Calculated properties

formula & symmetry & method & remark & result \\
\hline
Ba2Zr3O8 & C2/m & r²SCAN & - & elastic tensor component C46 -1.6 GPa \\
rhombohedral In3Al intermetallic & R-3m & r²SCAN & elastically unstable & elastic tensor component C11 55.3 GPa; elastic tensor component C12 45.6 GPa; elastic tensor component C13 36.5 GPa; elastic tensor component C33 57.7 GPa; elastic tensor component C44 -4.1 GPa; elastic tensor component C14 2.3 GPa \\
monoclinic Mg1 O12 P3 Ti1 W1 & Cc & r2SCAN+U & - & elastic tensor component C11 174 GPa; elastic tensor component C12 92.8 GPa; elastic tensor component C13 97.0 GPa; elastic tensor component C22 206 GPa; elastic tensor component C23 122 GPa; elastic tensor component C33 202 GPa \\
orthorhombic Cd2 O1 Se1 & Cmc21 & r²SCAN & - & elastic tensor component C11 119 GPa; elastic tensor component C12 50.6 GPa; elastic tensor component C13 55.8 GPa; elastic tensor component C22 100 GPa; elastic tensor component C23 67.0 GPa; elastic tensor component C33 82.3 GPa \\
tetragonal Ca4MgPd5 intermetallic & P4/mmm & r²SCAN & - & elastic tensor component C11 83.7 GPa; elastic tensor component C12 56.7 GPa; elastic tensor component C13 53.4 GPa; elastic tensor component C33 99.2 GPa; elastic tensor component C44 30.0 GPa; elastic tensor component C66 30.3 GPa \\
tetragonal ZrPt9Sn2 intermetallic & P4/mmm & r²SCAN & - & elastic tensor component C11 301 GPa; elastic tensor component C12 189 GPa; elastic tensor component C13 188 GPa; elastic tensor component C33 294 GPa; elastic tensor component C44 86.1 GPa; elastic tensor component C66 95.6 GPa \\
rhombohedral CaSn2N2 (calcium tin nitride) & R-3m & r2SCAN+rVV10 & - & elastic tensor component C11 173 GPa; elastic tensor component C12 45.7 GPa; elastic tensor component C13 15.2 GPa; elastic tensor component C33 37.5 GPa; elastic tensor component C44 8.2 GPa; elastic tensor component C14 -4.2 GPa \\
monoclinic La2ZnSn2 intermetallic & C2/m & r²SCAN & - & elastic tensor component C46 1.3 GPa \\
rhombohedral Mg2GaCr3S8 (magnesium gallium chromium sulfide) & R-3m & r²SCAN & - & elastic tensor component C11 144 GPa; elastic tensor component C12 62.0 GPa; elastic tensor component C13 52.5 GPa; elastic tensor component C33 157 GPa; elastic tensor component C44 31.2 GPa; elastic tensor component C14 13.1 GPa \\
rhombohedral Ba2CuAg intermetallic & R3m & r2SCAN+rVV10 & - & elastic tensor component C11 40.9 GPa; elastic tensor component C12 17.4 GPa; elastic tensor component C13 8.8 GPa; elastic tensor component C33 23.8 GPa; elastic tensor component C44 4.3 GPa; elastic tensor component C14 1.8 GPa \\
cubic Fe2TaIn intermetallic & Fm-3m & r²SCAN & - & elastic tensor component C11 238 GPa; elastic tensor component C12 110 GPa; elastic tensor component C44 112 GPa \\
TiNb3Mo & Cm & r²SCAN & - & elastic tensor component C44 55.8 GPa; elastic tensor component C55 60.5 GPa; elastic tensor component C66 35.6 GPa; elastic tensor component C15 5.0 GPa; elastic tensor component C25 -14.0 GPa; elastic tensor component C35 6.7 GPa \\